When AlFe$_2$CrB$_4$ (space group Pmmm, No. 47) is calculated with r²SCAN, the main component V$_{zz}$ of the EFG tensor at Al is -1.19 ×10²¹ V/m², the asymmetry parameter of the electric field gradient at Al is 0.61, the absolute value of the nuclear quadrupole coupling constant of aluminum is 4.21 MHz and the highest Al NQR frequency is 1.19 MHz.

We ran r2SCAN+rVV10 on AgRbSe (space group P-6m2, No. 187) and found that its main component V$_{zz}$ of the EFG tensor at Rb is -3.03 ×10²¹ V/m², its asymmetry parameter of the electric field gradient at Rb is 0.00, its absolute value of the nuclear quadrupole coupling constant of rubidium is 9.79 MHz, its highest Rb NQR frequency is 4.90 MHz, its main component V$_{zz}$ of the EFG tensor at Ag is 20.5 ×10²¹ V/m² and its asymmetry parameter of the electric field gradient at Ag is 0.00.

When ThPbLi$_2$Br$_8$ (space group P-1, No. 2) is calculated with r2SCAN+rVV10, the main component V$_{zz}$ of the EFG tensor at Th is 18.2 ×10²¹ V/m², the asymmetry parameter of the electric field gradient at Th is 0.48, the absolute value of the nuclear quadrupole coupling constant of thorium is 1371 MHz and the highest Th NQR frequency is 395 MHz.

We ran r²SCAN on ScPd3Au3 (space group R-3) and found that its main component V$_{zz}$ of the EFG tensor at Sc is 0.51 ×10²¹ V/m², its asymmetry parameter of the electric field gradient at Sc is 0.00, its absolute value of the nuclear quadrupole coupling constant of scandium is 2.69 MHz, its highest Sc NQR frequency is 0.577 MHz, its main component V$_{zz}$ of the EFG tensor at Pd is 4.36 ×10²¹ V/m² and its asymmetry parameter of the electric field gradient at Pd is 0.67.

We ran r2SCAN+rVV10 on KSbSiS$_4$ (space group P2$_1$/c, No. 14) and found that its main component V$_{zz}$ of the EFG tensor at K is 1.17 ×10²¹ V/m², its asymmetry parameter of the electric field gradient at K is 0.40, its absolute value of the nuclear quadrupole coupling constant of potassium is 1.70 MHz, its highest K NQR frequency is 0.872 MHz, its main component V$_{zz}$ of the EFG tensor at Sb is -14.8 ×10²¹ V/m² and its asymmetry parameter of the electric field gradient at Sb is 0.09.

When SnSc$_6$As$_3$P$_2$ (space group C2/m, No. 12) is calculated with r²SCAN, the main component V$_{zz}$ of the EFG tensor at Sn is -14.3 ×10²¹ V/m², the asymmetry parameter of the electric field gradient at Sn is 0.91, the main component V$_{zz}$ of the EFG tensor at P is -0.19 ×10²¹ V/m² and the asymmetry parameter of the electric field gradient at P is 0.88.

When K2TaF7 (space group Pnma) is calculated with r²SCAN, the main component V$_{zz}$ of the EFG tensor at Ta is 18.4 ×10²¹ V/m², the asymmetry parameter of the electric field gradient at Ta is 0.30, the absolute value of the nuclear quadrupole coupling constant of tantalum is 1412 MHz and the highest Ta NQR frequency is 300 MHz.

When scandium(III) telluride (Sc$_2$Te$_3$) (space group Fdd2, No. 43) is calculated with r2SCAN+rVV10, the main component V$_{zz}$ of the EFG tensor at Sc is 1.52 ×10²¹ V/m², the asymmetry parameter of the electric field gradient at Sc is 0.57, the absolute value of the nuclear quadrupole coupling constant of scandium is 8.10 MHz and the highest Sc NQR frequency is 1.68 MHz.

When Cd(C$_4$H$_3$N$_2$Cl)$_2$(SCN)$_2$ (space group P-1, No. 2) is calculated with r2SCAN+rVV10, the main component V$_{zz}$ of the EFG tensor at Cl is 34.8 ×10²¹ V/m², the asymmetry parameter of the electric field gradient at Cl is 0.17, the absolute value of the nuclear quadrupole coupling constant of chlorine is 68.7 MHz and the highest Cl NQR frequency is 34.5 MHz.

We ran r2SCAN+rVV10 on GaSiPS (space group P3m1, No. 156) and found that its main component V$_{zz}$ of the EFG tensor at Ga is -8.73 ×10²¹ V/m², its asymmetry parameter of the electric field gradient at Ga is 0.00, its absolute value of the nuclear quadrupole coupling constant of gallium is 36.1 MHz, its highest Ga NQR frequency is 18.0 MHz, its main component V$_{zz}$ of the EFG tensor at Si is -1.91 ×10²¹ V/m² and its asymmetry parameter of the electric field gradient at Si is 0.00.

We ran r²SCAN on SnTi$_2$ (space group P6$_3$/mmc, No. 194) and found that its main component V$_{zz}$ of the EFG tensor at Sn is 3.52 ×10²¹ V/m² and its asymmetry parameter of the electric field gradient at Sn is 0.00.

We ran r²SCAN on InCu$_6$Mg (space group Amm2, No. 38) and found that its main component V$_{zz}$ of the EFG tensor at Mg is 0.10 ×10²¹ V/m², its asymmetry parameter of the electric field gradient at Mg is 0.39, its absolute value of the nuclear quadrupole coupling constant of magnesium is 0.501 MHz, its highest Mg NQR frequency is 0.146 MHz, its main component V$_{zz}$ of the EFG tensor at In is -1.19 ×10²¹ V/m² and its asymmetry parameter of the electric field gradient at In is 0.64.